orthorhombic LaZn2Al5 [Immm] / r2SCAN meta-GGA / formation enthalpy -0.23 eV per atom
monoclinic Au6Zn2In [C2/m] / r2SCAN meta-GGA / formation enthalpy -0.11 eV per atom
TlCd2MnBr8 [P-1] / r2SCAN+U+rVV10 / formation enthalpy -0.90 eV per atom
Ba3Sr3As4P2 [P-62m] / r2SCAN+rVV10 / formation enthalpy -1.28 eV per atom
TiMo3 [Fm-3m] / r2SCAN meta-GGA / formation enthalpy -0.10 eV per atom
K3AcSb2O6 [P-3m1] / r2SCAN meta-GGA / formation enthalpy -2.12 eV per atom
monoclinic Ca2AgGa6 [C2/m] / r2SCAN meta-GGA / formation enthalpy -0.36 eV per atom
Cu3Mn(PO4)4 [Pm] / r2SCAN+U / formation enthalpy -1.79 eV per atom
Ti3GaC [P4/mbm] / r2SCAN meta-GGA / formation enthalpy -0.71 eV per atom
La3Ir2 [R-3c] / r2SCAN meta-GGA / formation enthalpy -0.73 eV per atom
AgP2Se6 [C2/c] / r2SCAN+rVV10 / formation enthalpy -0.01 eV per atom
orthorhombic Ni6PtCu5 [Immm] / r2SCAN meta-GGA / formation enthalpy 0.03 eV per atom
orthorhombic Ba2SrIr [Cmcm] / r2SCAN+rVV10 / formation enthalpy -0.14 eV per atom
monoclinic Li2US3 [C2/m] / r2SCAN meta-GGA / formation enthalpy -1.70 eV per atom
orthorhombic MgSc2S3 [Pnma] / r2SCAN meta-GGA / formation enthalpy -1.91 eV per atom
tetragonal Ta2Ni9Sn [P4/mmm] / r2SCAN meta-GGA / formation enthalpy -0.23 eV per atom
TiIn2 [P4/mmm] / r2SCAN meta-GGA / formation enthalpy -0.19 eV per atom
Au14GeSb [Amm2] / r2SCAN meta-GGA / formation enthalpy 0.07 eV per atom
monoclinic Ba2Ge2Si [C2/m] / r2SCAN meta-GGA / formation enthalpy -0.55 eV per atom
monoclinic Mg13Fe [C2/m] / r2SCAN meta-GGA / formation enthalpy 0.07 eV per atom
tetragonal CsRhGe [P4/nmm] / r2SCAN+rVV10 / formation enthalpy -0.43 eV per atom
C13H14FNO7S [P21] / r2SCAN+rVV10 / formation enthalpy -0.52 eV per atom
triclinic LiMn2(PO4)2·2H2O [P1] / r2SCAN+U / formation enthalpy -2.02 eV per atom
K2InCl5·H2O [Pnma] / r2SCAN meta-GGA / formation enthalpy -1.65 eV per atom
hexagonal Zr4C3Sb [P6_3/mmc] / r2SCAN meta-GGA / formation enthalpy -0.96 eV per atom
Rb4Ce3NpS8 [R-3m] / r2SCAN+rVV10 / formation enthalpy -2.08 eV per atom
rocksalt lutetium nitride / r2SCAN meta-GGA / formation enthalpy -2.07 eV per atom [expt.: formation enthalpy = -339 kJ/mol (rock salt)]
Ti3Co2Ga3 [P-62m] / r2SCAN meta-GGA / formation enthalpy -0.48 eV per atom
monoclinic MgSnN [C2/m] / r2SCAN+rVV10 / formation enthalpy -0.46 eV per atom
TlMnPuBr6 [P-31c] / r2SCAN+U / formation enthalpy -1.52 eV per atom
monoclinic C15H13N3O2 [Pc] / r2SCAN+rVV10 / formation enthalpy -0.01 eV per atom
monoclinic Hg2SnS [P2_1/m] / r2SCAN+rVV10 / formation enthalpy -0.21 eV per atom